{"formula": "AsOF", "sg": "Cc", "case": "As-site Ni (Ni_As), substitution level 1/12", "xc": "r²SCAN+rVV10", "cell parameter a [angstrom]": 4.484, "cell length b [angstrom]": 9.274, "unit-cell parameter c [angstrom]": 4.536, "average distance from the dopant site to its 3 nearest neighbors [angstrom]": 1.814, "atomic volume change ΔΩ/Ω_0 [%]": -0.961}
{"formula": "YScRuAg", "sg": "P4mm", "xc": "r²SCAN", "cell parameter a [angstrom]": 3.335, "unit-cell parameter c [angstrom]": 7.155, "theoretical density [g/cm3]": 7.152, "average nearest-neighbour interatomic distance [angstrom]": 2.861, "minimum interatomic distance [angstrom]": 2.767}